DFT results

Compound & Symmetry & Theory & Remark & Formation energy [eV/atom] \\
\hline
cubic AgMgPdY & No. 216 & HSE06 & doubtful: it includes the strain energy of another functional's geometry & -0.60 \\
hexagonal HSY & No. 194 & PBEsol & - & -1.65 \\
monoclinic As₃CuGe₂ & No. 9 & BEEF-vdW & doubtful: it includes the strain energy of another functional's geometry & -0.01 \\
monoclinic AlGe₂O₇Sc & No. 5 & r²SCAN & - & -2.59 \\